HfSn3O8 [#65], at a pressure of 3 GPa | DFT (PBEsol) | mean electron mass 0.20 m_e
Al2Ga2P3As [#6], at a pressure of 0.5 GPa | DFT (PBE) | volume 21.6 Å³/atom
niobium phosphide [#187], (10-10) biaxial strain, ε = -2.25% | SCAN | volume 15.5 Å³/atom
AlInGa4P4As2 [#8], (100) biaxial strain, ε = -2% | PBE+D4 | hole mass (harmonic mean over directions) 0.206 m_e
LaLuO3 [P3m1] | RPBE | energy of formation -3.32 eV/atom
ordered Sn0.25Si0.25Ge0.5 [#6], +2% strain applied along the [001] axis | DFT (PBEsol) | volume 25.0 Å³/atom
Au2AgIn2 [P3m1], +3% biaxial strain in the (0001) plane | r²SCAN+D3(BJ) (remark: doubtful) | density of states within about 0.2 eV of the Fermi level 0.355 states/eV per atom
copper chromium disulfide [#160], (0001) biaxial strain, ε = +2% | DFT (PBEsol) (remark: doubtful) | mean in-plane stress, positive in tension 3.079 GPa
Al2SnWO8 [Cm] | DFT (PBE) | lattice constant a 12.34 Å | lattice constant b 3.817 Å | lattice constant c 6.531 Å | density 5.488 g/cm³ | mean distance to the nearest neighbour 1.853 Å | β of the conventional cell 107.7 °
LiMg2Ge [#225] | r2SCAN meta-GGA | volume 18.7 Å³/atom
K4CoNi3F12 [#229] | PBE+U | largest spin moment on one atom 2.780 μB
Pd2LiBi [#221] | SevenNet-0 (machine-learned potential) | energy of formation -0.41 eV/atom